DFT results

## RbCoF3 (Pm-3m), transition: Néel
PBE+U linear response, mean field results
T_N^MFA (linear response): 157 K

## FeF3 (I4/mcm)
r2SCAN linear response, mean field results
T_N^MFA (linear response): 716 K

## CsFeTiO4 (P321), transition: Néel
r2SCAN linear response, mean field results
T_N^MFA (linear response): 1455 K

## Sr7Co2O10 (Immm), transition: Néel
r2SCAN linear response results
T_N^MFA (linear response): 628 K
linear-response Curie–Weiss temperature ΘCW: -565 K
spin-wave bandwidth (linear response): 100 meV
magnon velocity from linear response: 51.9 km/s

## chalcopyrite CuFeS2
r2SCAN linear response, mean field results
T_N^MFA (linear response): 1131 K

## Tl2AlCrF6 (I4/mmm), transition: Néel
r2SCAN linear response, mean field results
T_N^MFA (linear response): 57 K

## LuMn2Te5 (P4/nmm), transition: Néel
PBE+U linear response, mean field results
T_N^MFA (linear response): 744 K

## NaCrH4 (P2_1), transition: Néel
r2SCAN linear response, mean field results
T_N^MFA (linear response): 480 K

## Na2MnIrO6 (R3), transition: Néel
r2SCAN linear response, mean field results
T_N^MFA (linear response): 529 K

## LiOsBrF5 (P4/n), transition: Néel
r2SCAN linear response, mean field results
T_N^MFA (linear response): 77 K

## Fe3RhF12 (R-3c), transition: Néel
r2SCAN+U linear response results
T_N^MFA (linear response): 343 K
linear-response Curie–Weiss temperature ΘCW: -301 K
spin-wave bandwidth (linear response): 37 meV
magnon velocity from linear response: 12.7 km/s

## PbBiFeSe4 (Imm2)
r2SCAN linear response, mean field results
T_N^MFA (linear response): 1063 K

## K2MoCl6 (I4/mmm)
r2SCAN linear response, mean field results
T_N^MFA (linear response): 36 K

## Sr2PbCu2O5 (Cm)
r2SCAN linear response, mean field results
T_N^MFA (linear response): 412 K

## orthorhombic LaCrO3
r2SCAN linear response, mean field results
T_N^MFA (linear response): 308 K

## NiO (Fm-3m), transition: Néel
r2SCAN linear response, mean field results
T_N^MFA (linear response): 575 K